- amorphous GaZnO_x (Ga/Zn = 5/1), Ga atom (neighbours O at 1.82, 1.85, 1.87 and 1.89 Å; nearest metal Ga at 2.90 Å), no defects, quench #3: r²SCAN ΔSCF (remark: not checked against measurements; a learned potential made the glass) Ga 2p core-level binding energy shift relative to the Ga average in the defect-free film 0.42 eV
- zinc-blende GaAs (F-43m), N on As's site next to Se on As's site, charge +1, atom: Ga with 1 N at 2.03 Å, 2 As at 2.48 Å and 1 Se at 2.65 Å, 2.0 Å from the defect: r²SCAN ΔSCF (remark: such values missed their lab check, which had only other elements; one k-point can split like atoms by about 0.3 eV) Ga 2p core-level shift relative to the perfect crystal 0.85 eV, initial-state contribution to the Ga 2p core-level shift relative to the perfect crystal 0.69 eV, final-state term of the Ga 2p CLS (referenced to the defect-free bulk) 0.16 eV